[r2SCAN+rVV10 with HSE06 band edges] Rh(111) on BeAl2O4(100) (olivine structure): n-SBH = 5.50 eV
[r2SCAN+rVV10 with HSE06 band edges] TiO2(110) [P4_2/mnm] contacted by TiSi(001) [Pnma] (remark: this method failed a lab check: a barrier's change between two metals on one substrate): n-SBH = 0.40 eV, p-SBH = 2.97 eV